First-principles data

VO2 in C2/m / r2SCAN / electronic density of states near the Fermi level (within about 0.4 eV): 0.390 states/eV per atom / spin polarization near the Fermi level: 99.73 % / G_VRH: 70.20 GPa / Young's modulus (Voigt–Reuss–Hill average): 183.3 GPa / largest atomic spin magnetic moment: 1.239 μ_B / Poisson's ratio (Voigt–Reuss–Hill average): 0.305
NaCa3Ta4N8 in R-3m / PET-MAD-S 1.6 (machine-learned potential) / E_f: -1.4 eV/atom
In4GaAlP6 in P3m1, substitutional Se on the P site (SeP) (site 4 of 6), 1 in 18 / rSCAN / calculated occupied-unoccupied gap: 0.000 eV
MgTiO3 in P-1, (1 0 0) surface plane, 15.1 Å film / r2SCAN / calculated minimum direct energy gap: 4.000 eV; vs measured: bulk MgTiO3 (R-3): band gap = 3.7 eV (298 K)
rhombohedral silver fulminate (AgNCO), substitutional Si on the C site (SiC), 1 in 6 / DD-RSH-CAM / calculated largest gap near EF: 3.813 eV / calculated occupied-unoccupied gap: 3.813 eV
Mg4IrCu3 in P4/mmm, neutral Mg-on-Cu antisite (site 3 of 3), 32-atom cell / r2SCAN / electronic density of states near the Fermi level (within about 0.4 eV): 0.360 states/eV per atom
MgLaPdSi2 in I-4m2 / HSE06 / calculated Eg: 0.0 eV
Y6CoBr10 in P-1 / PBEsol / electronic density of states near the Fermi level (within about 0.4 eV): 0.333 states/eV per atom / spin polarization near the Fermi level: -16.60 % / largest atomic spin magnetic moment: 0.059 μ_B
VTeSe4 in C2/m, freestanding sheet, 1 layer / HSEsol / ionisation energy: 5.8 eV
BaNiAuP in P4/nmm, (1 0 1) surface plane, 7.3 Å film / r2SCAN+SOC (remark: doubtful: it includes the strain energy of another functional's geometry) / surface formation energy: 0.8 J/m²
V2CrB6 in P6/mmm / SevenNet-0 (machine-learned potential) / bulk modulus: 289 GPa
CrB-type YGe in Cmcm, (1 0 0) surface plane, 4.2 Å film / MACE-MPA-0 (machine-learned potential) / surface formation energy: 1.3 J/m²
Sn3Ge3Si in Cm, neutral Si vacancy (next to 1 Ge, 1 Si and 2 Sn), 42-atom cell / HSE06 (remark: doubtful: a label or description may not fit the structure that was computed) / electronic density of states near the Fermi level (within about 0.4 eV): 0.154 states/eV per atom
Fe6CoPd5 in Immm, (0 0 1) surface plane, 16.8 Å film / PBEsol / work function Φ: 4.7 eV
BaCu2HfSe4 in I222, (0 0 1) surface plane, 4.2 Å film / HSE06 / ionisation energy: 6.0 eV
KNbO3 in Amm2, neutral C interstitial, 30-atom cell, from the pure elements / r2SCAN+D3(BJ) / defect formation enthalpy ΔHf: 5.0 eV
ZrNb4Mn5 in P4/mmm, (110) surface, 8.6 Å film / PBEsol / surface formation energy: 2.7 J/m²
Ba5CrN5 in C2/m, substitutional Na on the Ba site (NaBa) (site 2 of 4), 1 in 20 / PBEsol / cell spin magnetic moment: 1 μ_B / largest atomic spin magnetic moment: 0.033 μ_B
In2S3 in Fddd, (0 1 0) surface plane, 8.0 Å film / r2SCAN / ionisation energy: 6.1 eV
AgIn2Se3I in P1 / PBEsol / lattice parameter a: 4.143 Å / lattice constant b: 7.225 Å / c lattice constant: 7.456 Å / density ρ: 5.529 g/cm3 / avg. NN distance rNN: 2.605 Å / Ag–neighbour distance averaged over the 4 closest atoms: 2.649 Å
TiTa3W2N6 in P3m1 / PBEsol+DMFT / largest local d moment surviving at long times in the paramagnet: 0.198 μ_B / maximum short-time (τ = 0) d-shell moment: 1.403 μ_B
Sn7SiGe8 in P1, neutral Si-on-Ge antisite (SiGe) (site 1 of 8), 32-atom cell, from the pure elements / SG4 (remark: doubtful: it includes the strain energy of another functional's geometry) / defect formation enthalpy ΔHf: 0.2 eV
Ta3Nb2 in I4/mmm, neutral Nb-on-Ta antisite (next to 8 Nb), 25-atom cell / r2SCAN / average outward relaxation of the first-neighbor shell around the defect: -0.009 Å / displacement d_max of the most displaced host atom: 0.021 Å
CsRbTl2I4 in P2/m, substitutional In on the Tl site (InTl) (site 1 of 2), 1 in 8 / PBEsol / substitutional energy: 0.4 eV